DFT results

Within r2SCAN-D4//ωB97X-D3(BJ), vapor-phase H$_{2}$ addition to MoOCl$_{4}$ producing MoH(OH)Cl$_{4}$ (remark: not checked against measurements) is found to have an enthalpy barrier at 298 K with respect to the free reactants on the singlet potential energy surface of 207.8 kJ/mol.
the gas-phase reaction GeH3Cl → GeH2 + HCl was studied in PBE0-D3(BJ) (remark: not checked against measurements; the saddle lies below the separated products), where its Δ‡H at 298 K (one step) equals 214.1 kJ/mol and its entropy of activation at 298 K and 1 bar (one step) equals 16 J/(mol K).
the gas-phase reaction HfI4 + H2O → HfI3(OH) + HI was studied in r2SCAN-D4//PBE0-D3(BJ) (remark: not checked against measurements; the barrier from the reactants' complex may be much higher), where its H$_{TS}$ − ΣH(separated reactants) at 298 K, one step equals 10.2 kJ/mol.
Within PBE0-D3(BJ), the gas-phase reaction Ta(NMe2)5 → TaH(NMe2)4 + MeN=CH2 (remark: not checked against measurements; the saddle lies below the separated products) is found to have a Δ‡H at 298 K (one step) of 160.6 kJ/mol and an entropy of activation at 298 K and 1 bar (one step) of 3 J/(mol K).
Within ωB97M-V//ωB97X-D3(BJ), the gas-phase reaction Ru(C2H5)Cp(CO)2 + cyclo[OSiH2OSiH2OSiH2] → Ru(OSiH2OSiH2OSiH2CH2CH3)Cp(CO)2 (second reactant: a molecular model of a siloxane ring of three Si; surface modeled: silica) (remark: not checked against measurements; part of the path wasn't followed, so the barrier may be higher) is found to have an enthalpy barrier at 298 K with respect to the free reactants on the singlet potential energy surface of 235.0 kJ/mol.
Within CCSD(T)//ωB97X-D3(BJ), the gas-phase oxidative addition MoI4 + NH3 → MoH(NH2)I4 (remark: the same calculation in ωB97M-V missed its lab check on activation energies; its basis overbinds saddles with such heavy atoms, so the barrier is probably too low) is found to have an enthalpy barrier at 298 K with respect to the free reactants on the singlet potential energy surface of 135.0 kJ/mol.
Within ωB97M-V//ωB97X-D3(BJ), the gas-phase reaction Si(CH3)3(OCH3) + cyclo[OSiH2OSiH2] → Si(CH3)3(OSiH2OSiH2OCH3) (second reactant: a molecular model of a siloxane ring of two Si; surface modeled: silica) (remark: not checked against measurements) is found to have an enthalpy barrier at 298 K with respect to the free reactants on the singlet potential energy surface of 22.4 kJ/mol.
Within ωB97M-V//ωB97X-D3(BJ), the reaction of SiH2Cl2 with (CH3)2NNH2 to form SiH2ClNHN(CH3)2 and HCl in the gas phase (remark: this method missed its lab check on activation energies) is found to have an enthalpy barrier at 298 K with respect to the free reactants on the singlet potential energy surface of 30.4 kJ/mol.
Within CCSD(T)//PBE0-D3(BJ), the gas-phase reaction SnH3F → SnH2 + HF (remark: not checked against measurements) is found to have a Δ‡H at 298 K (one step) of 213.2 kJ/mol.
Within ωB97M-V//ωB97X-D3(BJ), the protonolysis reaction SiCl(CH$_{3}$)$_{3}$(g) + N$_{2}$H$_{4}$(g) → Si(CH$_{3}$)$_{3}$(NHNH$_{2}$)(g) + HCl(g) (remark: this method missed its lab check on activation energies) is found to have an enthalpy barrier at 298 K with respect to the free reactants on the singlet potential energy surface of 67.5 kJ/mol.
Within PBE0-D3(BJ)//ωB97X-D3(BJ), the ligand-exchange channel of the gas-phase Co(CH$_{2}$CHCH$_{2}$)(CO)$_{3}$ + SiH$_{3}$N(CH$_{3}$)$_{2}$ reaction leading to Co(N(CH$_{3}$)$_{2}$)(CO)$_{3}$ + SiH$_{3}$CH$_{2}$CHCH$_{2}$ (remark: not checked against measurements) is found to have an enthalpy of activation at 298 K (triplet pathway, from separated reactants) of 178.5 kJ/mol.
Within CCSD(T)//PBE0-D3(BJ), the gas-phase reaction IrHBr2 → IrBr + HBr (remark: not checked against measurements; the saddle lies below the separated products; the program warned about an electronic state) is found to have a Δ‡H at 298 K (one step) of 115.2 kJ/mol.
Within r2SCAN-D4//ωB97X-D3(BJ), the gas-phase oxidative addition Ru(CO)3 + NH3 → RuH(NH2)(CO)3 (remark: the same calculation in ωB97M-V missed its lab check on activation energies) is found to have an enthalpy barrier at 298 K with respect to the free reactants on the singlet potential energy surface of -45.4 kJ/mol.
Within ωB97M-V//ωB97X-D3(BJ), the gas-phase oxidative addition of CH$_{3}$OH to Rh(acac) to form RhH(CH$_{3}$O)(acac) (acac: acetylacetonate) (remark: this method missed its lab check on activation energies; a ground state's spin is unsure) is found to have an enthalpy of activation at 298 K (triplet pathway, from separated reactants) of 54.9 kJ/mol.
Within ωB97M-V//ωB97X-D3(BJ), the gas-phase oxidative addition Ru(acac)2(CO) + NH3 → RuH(acac)2(NH2)(CO) (acac: acetylacetonate) (remark: this method missed its lab check on activation energies) is found to have an enthalpy barrier at 298 K with respect to the free reactants on the singlet potential energy surface of 203.7 kJ/mol.
Within CCSD(T)//ωB97M-V, the gas-phase reaction Ge(OEt)2 → GeH(OEt) + MeCHO (remark: not checked against measurements; the saddle lies below the separated products) is found to have a Δ‡H at 298 K (one step) of 149.6 kJ/mol.
Within PW6B95-D3(BJ)//ωB97X-D3(BJ), the gas-phase reaction Si(CH3)2(N(CH3)2)2 + SiF(OSiH3)3 → SiF(CH3)2(N(CH3)2) + Si(OSiH3)3(N(CH3)2) (second reactant: a molecular model of a fluoride; surface modeled: silica) (remark: not checked against measurements) is found to have an enthalpy barrier at 298 K with respect to the free reactants on the singlet potential energy surface of 58.0 kJ/mol.
the gas-phase reaction ZnMe(nPr) → ZnHMe + propene was studied in ωB97M-V//PBE0-D3(BJ) (remark: not checked against measurements), where its Δ‡H at 298 K (one step) equals 183.5 kJ/mol, its one-step activation free energy at 298 K and 1 bar equals 185 kJ/mol, its one-step activation free energy at 500 K and 1 bar equals 186 kJ/mol and its one-step activation free energy at 700 K and 1 bar equals 186 kJ/mol.
Within CCSD(T)//ωB97X-D3(BJ), the gas-phase conversion of Al(CH$_{3}$)$_{2}$Cl to Al(SiH$_{3}$)(CH$_{3}$)Cl via silylation by Si$_{2}$H$_{6}$ with release of SiH$_{3}$CH$_{3}$ (remark: not checked against measurements) is found to have an enthalpy barrier at 298 K with respect to the free reactants on the singlet potential energy surface of 145.4 kJ/mol.
Within CCSD(T)//PBE0-D3(BJ), the gas-phase reaction AlH2(OiPr) → AlH2(OH) + propene (remark: not checked against measurements) is found to have a Δ‡H at 298 K (one step) of 265.1 kJ/mol.
the gas-phase ligand exchange Al(CH3)2Cl + SiH3N(CH3)2 → Al(N(CH3)2)(CH3)Cl + SiH3CH3 was studied in ωB97M-V//ωB97X-D3(BJ) (remark: not checked against measurements), where its enthalpy barrier at 298 K with respect to the free reactants on the singlet potential energy surface equals 2.5 kJ/mol.
the gas-phase reaction Sn(iPr)(NMe2)3 + H2O → Sn(iPr)(NMe2)2(OH) + HNMe2 was studied in r2SCAN-D4//PBE0-D3(BJ) (remark: not checked against measurements; the reactants first form a complex; the barrier from the reactants' complex may be much higher), where its H$_{TS}$ − ΣH(separated reactants) at 298 K, one step equals -16.9 kJ/mol.
the gas-phase silylation Mo(CH2CHCH2)Cp(CO)2 + SiH4 → Mo(CH2CHCH2)(SiH3)(CO)2 + CpH was studied in ωB97M-V//ωB97X-D3(BJ) (remark: not checked against measurements; the saddle lies below the separated products), where its enthalpy barrier at 298 K with respect to the free reactants on the singlet potential energy surface equals 233.8 kJ/mol.
Within CCSD(T)//PBE0-D3(BJ), the gas-phase reaction Ga(nBu)Cl2 → GaHCl2 + C4H8 (C4H8: 1-butene) (remark: the same calculation in ωB97M-V missed its lab check) is found to have a Δ‡H at 298 K (one step) of 175.9 kJ/mol.
the gas-phase reaction HfBr4 + H2S → HfBr3(SH) + HBr was studied in CCSD(T)//PBE0-D3(BJ) (remark: not checked against measurements; the barrier from the reactants' complex may be much higher), where its H$_{TS}$ − ΣH(separated reactants) at 298 K, one step equals 72.4 kJ/mol.
the gas-phase reaction Si(OH)(OtBu)3 + H2O → Si(OH)2(OtBu)2 + tBuOH was studied in r2SCAN-D4//PBE0-D3(BJ) (remark: not checked against measurements; the barrier from the reactants' complex may be much higher), where its H$_{TS}$ − ΣH(separated reactants) at 298 K, one step equals 97.4 kJ/mol.
the gas-phase reaction Lu(OiPr)3 → Lu(OH)(OiPr)2 + propene was studied in ωB97M(2)//PBE0-D3(BJ) (remark: not checked against measurements), where its Δ‡H at 298 K (one step) equals 275.6 kJ/mol.
the gas-phase reaction BCl2(NiPr2) → BHCl2 + iPrN=CMe2 was studied in ωB97M-V//PBE0-D3(BJ) (remark: not checked against measurements), where its Δ‡H at 298 K (one step) equals 203.7 kJ/mol, its one-step activation free energy at 298 K and 1 bar equals 203 kJ/mol, its one-step activation free energy at 500 K and 1 bar equals 202 kJ/mol and its one-step activation free energy at 700 K and 1 bar equals 201 kJ/mol.
the gas-phase reaction Si2H6 → SiH2 + SiH4 was studied in CCSD(T)//ωB97M-V (remark: the same calculation in ωB97M-V missed its lab check; the saddle lies below the separated products), where its Δ‡H at 298 K (one step) equals 181.6 kJ/mol.
Within ωB97M-V, the gas-phase reaction WCl6 + SiH4 → WHCl5 + SiH3Cl (remark: not checked against measurements) is found to have a H$_{TS}$ − ΣH(separated reactants) at 298 K, one step of 85.3 kJ/mol, a one-step Gibbs activation energy at 298 K and 1 bar with respect to the free reactants of 120 kJ/mol, a one-step Gibbs activation energy at 500 K and 1 bar with respect to the free reactants of 145 kJ/mol, a one-step Gibbs activation energy at 700 K and 1 bar with respect to the free reactants of 168 kJ/mol and a single-step activation entropy from isolated reactants at T = 298 K, p = 1 bar of -118 J/(mol K).
Within ωB97M-V//PBE0-D3(BJ), the gas-phase reaction In(iPr-fmd)3 + NH3 → In(NH2)(iPr-fmd)2 + HiPr-fmd (iPr-fmd: N,N'-diisopropylformamidinato) (remark: not checked against measurements; the saddle lies below the separated products; the barrier from the reactants' complex may be much higher) is found to have a H$_{TS}$ − ΣH(separated reactants) at 298 K, one step of 0.8 kJ/mol, a one-step Gibbs activation energy at 298 K and 1 bar with respect to the free reactants of 42 kJ/mol, a one-step Gibbs activation energy at 500 K and 1 bar with respect to the free reactants of 70 kJ/mol and a one-step Gibbs activation energy at 700 K and 1 bar with respect to the free reactants of 98 kJ/mol.
the gas-phase reaction NH3 + Si(OH)(OSiH3)3 → H2O + Si(NH2)(OSiH3)3 (second reactant: a molecular model of a lone silanol; surface modeled: silica) was studied in ωB97M-V//ωB97X-D3(BJ) (remark: not checked against measurements), where its enthalpy barrier at 298 K with respect to the free reactants on the singlet potential energy surface equals 123.5 kJ/mol.